DFT results

Formula, Symmetry, System, Method, Remark, Magnetic moment per atom [μ_B/atom]
Co₂IrPd, #11, -, EV93, -, 1.12
MnPt₇Si₂, #139, -3% strain applied along the [001] axis, r²SCAN, -, 0.46
calcite-type nickel carbonate, -, -1% strain applied along the [11̄00] axis, r²SCAN, not the ground state, 0.40
Sr₂ReCdO₆, #225, -, PBEsol, -, 0.10
VTi₂Si₂C₅, #156, -, AM05, -, 0.00
MnNi₂Al₃, #123, -, TM, doubtful, 0.38
Au₃CoSn₃, #148, -, r²SCAN, -, 0.22
Fe₃PtNi₄, #12, -, HSE06, -, 1.59